Compound  Symmetry  Theory  Remark  Average electron effective mass [m₀]
Ag3NbSe2Te2  #35  GGA-PBEsol  doubtful  1.00
Li2SrTiO4  #121  LDA+U  -  1.76
K2PbSnP2  P3m1  r²SCAN  -  0.14
BaSr2CaSe4  #65  SCAN+rVV10  doubtful  0.40
BaPb3F8  #221  SCAN  -  1.03
NaAlNH  P63mc  r²SCAN  -  0.34
Rb4HClBr2  #10  GGA-PBEsol  doubtful  0.85
CuNCO  #63  vdW-DF2  doubtful: it relaxed to a cell whose proportions differ from the given one's by over 8%  0.67
ScGe2SbSeS4  Cm  r²SCAN+rVV10  -  0.42
Zn5S2SeTe2  Cm  r²SCAN  -  0.14
CaSc2SnO6  #146  r²SCAN  -  0.59
SrZrAsPO8  #8  rMGGAC  doubtful  1.55
LuYO3  #10  GAM  -  0.44
LiNbSeO6  #146  TASK  -  0.66
CsKNa2Te2  #99  GGA-PBEsol  -  0.23
CoSnCl2F4  #2  r²SCAN  doubtful: it relaxed to a cell whose proportions differ from the given one's by over 8%  1.23
FrLuTe2  #194  mBEEF  -  0.48
CoGa2Se4  I-42m  r²SCAN  -  0.53
HgZn4S5  I-4  HLE17  -  0.24
Al4As3Sb  #38  rSCAN  doubtful  0.21
In4AlAs5  I-4m2  TASK  -  0.07
ZrTiTe4Br4  #5  r²SCAN+D3(BJ)  -  0.36
Sc2Se2Te  #71  GGA-PBEsol  -  0.41
Mg2Ga3AlO8  R3m  r²SCAN  -  0.31